At the DFT (r2SCAN) level, the 102 O atoms in amorphous In-Ga-Zn oxide (In:Ga:Zn = 1:4:1) (defect-free, quenched sample 4) (remark: not checked against measurements; a learned potential made the glass) shows a mean initial-state O 1s binding-energy shift (of the 18 bonded to 2 Ga and 1 Zn, relative to the mean of all) of -0.15 eV, a mean initial-state O 1s binding-energy shift (of the 26 bonded to 3 Ga, relative to the mean of all) of 0.25 eV, a mean initial-state O 1s binding-energy shift (of the 3 bonded to 2 In and 1 Ga, relative to the mean of all) of -0.51 eV, a mean initial-state O 1s binding-energy shift (of the 3 bonded to 2 In and 2 Ga, relative to the mean of all) of 0.18 eV, a mean initial-state O 1s binding-energy shift (of the 4 bonded to 2 In, 1 Ga and 1 Zn, relative to the mean of all) of 0.05 eV and a mean initial-state O 1s binding-energy shift (of the 22 bonded to 1 In and 2 Ga, relative to the mean of all) of -0.16 eV.
At the DFT (r2SCAN) level, the 15 O atoms (those within 4 Å of the defect) at an O vacancy holding one H (charge -1; as H on metal; the missing O was bonded to 1 In and 2 Ga; nearest metals Ga at 1.8 Å, In at 2.1 Å, Ga at 2.1 Å, Ga at 3.4 Å and Ga at 3.6 Å) in amorphous indium gallium oxide with an atomic In:Ga ratio of 1:5 (remark: not checked against measurements; a learned potential made the glass; metals trap two of the electrons, and in HSE06 such forms are almost never as stable as charge +1; without the cell's charged background, about 0.2 eV higher per unit of positive charge) shows a mean initial-state O 1s binding-energy shift (relative to the same atoms without the defect) of -0.06 eV.
According to DFT (r2SCAN), the 15 O atoms (those within 4 Å of the defect) at an O vacancy holding two H (charge 0; as two H on metals; the missing O was bonded to 2 Ga and 1 Zn; nearest metals Ga at 1.7 Å, Ga at 2.0 Å, Zn at 2.4 Å, Zn at 3.0 Å and Zn at 3.3 Å) in amorphous gallium zinc oxide with an atomic Ga:Zn ratio of 1:1 (remark: not checked against measurements; a learned potential made the glass) has a mean initial-state O 1s binding-energy shift (relative to the same atoms without the defect) of -0.04 eV.
At the DFT (r2SCAN) level, the 14 O atoms (those within 4 Å of the defect) at an O vacancy holding one H (charge -1; as H on metal; the missing O was bonded to 1 In and 2 Ga; nearest metals Ga at 1.7 Å, Ga at 1.9 Å, In at 2.2 Å, In at 3.2 Å and Ga at 3.5 Å) in amorphous indium gallium oxide with an atomic In:Ga ratio of 1:2 (remark: not checked against measurements; a learned potential made the glass; the structure isn't a minimum in HSE06; metals trap two of the electrons, and in HSE06 such forms are almost never as stable as charge +1; without the cell's charged background, about 0.2 eV higher per unit of positive charge) shows a mean initial-state O 1s binding-energy shift (relative to the same atoms without the defect) of -0.03 eV.
At the DFT (r2SCAN) level, the 84 O atoms in amorphous indium zinc oxide with an atomic In:Zn ratio of 1:2 (no defects, quench #6) (remark: not checked against measurements; a learned potential made the glass) shows a mean initial-state O 1s binding-energy shift (of the 3 bonded to 2 In and 1 Zn, relative to the mean of all) of -0.25 eV, a mean initial-state O 1s binding-energy shift (of the 31 bonded to 2 In and 2 Zn, relative to the mean of all) of 0.05 eV, a mean initial-state O 1s binding-energy shift (of the 5 bonded to 3 In and 1 Zn, relative to the mean of all) of -0.15 eV, a mean initial-state O 1s binding-energy shift (of the 3 bonded to 1 In and 2 Zn, relative to the mean of all) of -0.08 eV, a mean initial-state O 1s binding-energy shift (of the 28 bonded to 1 In and 3 Zn, relative to the mean of all) of 0.07 eV and a mean initial-state O 1s binding-energy shift (of the 7 bonded to 4 Zn, relative to the mean of all) of -0.02 eV.
According to DFT (r2SCAN), the 12 non-hydroxyl O atoms (those within 4 Å of the defect) at interstitial H (charge -1; as a hydroxyl; nearest metals In at 2.5 Å, In at 2.5 Å, In at 2.6 Å, In at 2.8 Å and Ga at 3.0 Å) in amorphous In-Ga oxide (In:Ga = 1:1) (remark: not checked against measurements; a learned potential made the glass; metals trap two of the electrons, and in HSE06 such forms are almost never as stable as charge +1; includes a lasting rearrangement of the glass; without the cell's charged background, about 0.2 eV higher per unit of positive charge) has a mean initial-state O 1s binding-energy shift (relative to the same atoms without the defect) of 0.05 eV.
At the DFT (r2SCAN) level, the 12 O atoms (those within 4 Å of the defect) at interstitial H (charge -1; as H on metal; nearest metals Ga at 1.6 Å, In at 2.3 Å, In at 2.9 Å, In at 3.5 Å and In at 3.6 Å) in amorphous indium gallium oxide with an atomic In:Ga ratio of 2:1 (remark: not checked against measurements; a learned potential made the glass; usually not the lowest form at this charge; includes a lasting rearrangement of the glass; without the cell's charged background, about 0.2 eV higher per unit of positive charge) shows a mean initial-state O 1s binding-energy shift (relative to the same atoms without the defect) of -0.06 eV.
According to DFT (r2SCAN), the 11 O atoms (those within 4 Å of the defect) at an O vacancy (charge +2; the missing O was bonded to 1 Ga and 2 Zn; nearest metals Ga at 1.9 Å, Zn at 2.6 Å, Zn at 3.0 Å, Ga at 3.0 Å and Zn at 3.6 Å) in amorphous Ga-Zn oxide (Ga:Zn = 1:2) (remark: not checked against measurements; a learned potential made the glass; without the cell's charged background, about 0.2 eV higher per unit of positive charge) has a mean initial-state O 1s binding-energy shift (relative to the same atoms without the defect) of -0.22 eV.
At the DFT (r2SCAN) level, the 12 O atoms (those within 4 Å of the defect) at an O vacancy (charge 0; the missing O was bonded to 2 Ga and 1 Zn; nearest metals Ga at 1.4 Å, Ga at 1.7 Å, Zn at 2.3 Å, Ga at 3.1 Å and Ga at 3.1 Å) in amorphous gallium zinc oxide with an atomic Ga:Zn ratio of 2:1 (remark: not checked against measurements; a learned potential made the glass) shows a mean initial-state O 1s binding-energy shift (relative to the same atoms without the defect) of 0.06 eV.
According to DFT (r2SCAN), the 13 O atoms (those within 4 Å of the defect) at an O vacancy holding one H (charge +1; as H on metal; the missing O was bonded to 4 In; nearest metals In at 2.1 Å, In at 2.2 Å, In at 2.6 Å, In at 2.6 Å and In at 3.7 Å) in amorphous phase of In-Ga-Zn-O with 3:1:1 cation stoichiometry (remark: not checked against measurements; a learned potential made the glass; without the cell's charged background, about 0.2 eV higher per unit of positive charge) has a mean initial-state O 1s binding-energy shift (relative to the same atoms without the defect) of 0.12 eV.
According to DFT (r2SCAN), the 13 non-hydroxyl O atoms (those within 4 Å of the defect) at interstitial H (charge +1; as a hydroxyl; nearest metals Zn at 2.4 Å, Ga at 2.7 Å, Zn at 2.8 Å, Ga at 2.8 Å and Zn at 2.9 Å) in low-density a-InGaZnO<sub>4</sub> model with ρ = 5.53 g·cm⁻³ (remark: not checked against measurements; a learned potential made the glass; without the cell's charged background, about 0.2 eV higher per unit of positive charge) has a mean initial-state O 1s binding-energy shift (relative to the same atoms without the defect) of 0.11 eV.
According to DFT (r2SCAN), the 15 O atoms (those within 4 Å of the defect) at an O vacancy holding one H (charge -1; as H on metal; the missing O was bonded to 1 In and 2 Ga; nearest metals Ga at 1.6 Å, In at 1.7 Å, Ga at 2.1 Å, In at 3.5 Å and In at 3.6 Å) in amorphous In-Ga-Zn oxide (In:Ga:Zn = 4:1:1) (remark: not checked against measurements; a learned potential made the glass; it may ionize in a larger cell; metals trap two of the electrons, and in HSE06 such forms are almost never as stable as charge +1; without the cell's charged background, about 0.2 eV higher per unit of positive charge) has a mean initial-state O 1s binding-energy shift (relative to the same atoms without the defect) of -0.09 eV.
At the DFT (r2SCAN) level, the 16 O atoms (those within 4 Å of the defect) at an O vacancy with one H 2.0 Å away (charge -1; as H on metal; the missing O was bonded to 3 Ga; the metals nearest to the vacant site are Ga at 1.2 Å, Ga at 1.5 Å, Ga at 2.9 Å, Ga at 3.3 Å and Ga at 3.5 Å) in amorphous gallium zinc oxide with an atomic Ga:Zn ratio of 5:1 (remark: not checked against measurements; a learned potential made the glass; metals trap two of the electrons; includes a lasting rearrangement of the glass; without the cell's charged background, about 0.2 eV higher per unit of positive charge) shows a mean initial-state O 1s binding-energy shift (relative to the same atoms without the defect) of -0.12 eV.
At the DFT (r2SCAN) level, the 17 O atoms (those within 4 Å of the defect) at an O vacancy with one H 3.5 Å away (charge -1; as H on metal; the missing O was bonded to 1 In, 1 Ga and 1 Zn; the metals nearest to the vacant site are Zn at 1.7 Å, In at 1.9 Å, In at 2.4 Å, Zn at 3.3 Å and In at 3.4 Å) in amorphous phase of In-Ga-Zn-O with 2:1:2 cation stoichiometry (remark: not checked against measurements; a learned potential made the glass; it may ionize in a larger cell; metals trap two of the electrons, and in HSE06 such forms are almost never as stable as charge +1; without the cell's charged background, about 0.2 eV higher per unit of positive charge) shows a mean initial-state O 1s binding-energy shift (relative to the same atoms without the defect) of -0.10 eV.
At the DFT (r2SCAN) level, the 11 O atoms (those within 4 Å of the defect) at an O vacancy (charge +2; the missing O was bonded to 2 Ga and 1 Zn; nearest metals Ga at 1.7 Å, Ga at 2.3 Å, Zn at 2.5 Å, Ga at 3.4 Å and Zn at 3.7 Å) in amorphous In-Ga-Zn oxide (In:Ga:Zn = 2:3:1) (remark: not checked against measurements; a learned potential made the glass; includes a lasting rearrangement of the glass; without the cell's charged background, about 0.2 eV higher per unit of positive charge) shows a mean initial-state O 1s binding-energy shift (relative to the same atoms without the defect) of -0.07 eV.
At the DFT (r2SCAN) level, the 12 non-hydroxyl O atoms (those within 4 Å of the defect) at interstitial H (charge -1; as a hydroxyl; nearest metals Zn at 2.4 Å, Zn at 2.4 Å, In at 2.6 Å, Zn at 2.7 Å and In at 2.9 Å) in amorphous indium zinc oxide with an atomic In:Zn ratio of 1:5 (remark: not checked against measurements; a learned potential made the glass; it may ionize in a larger cell; metals trap two of the electrons, and in HSE06 such forms are almost never as stable as charge +1; without the cell's charged background, about 0.2 eV higher per unit of positive charge) shows a mean initial-state O 1s binding-energy shift (relative to the same atoms without the defect) of 0.00 eV.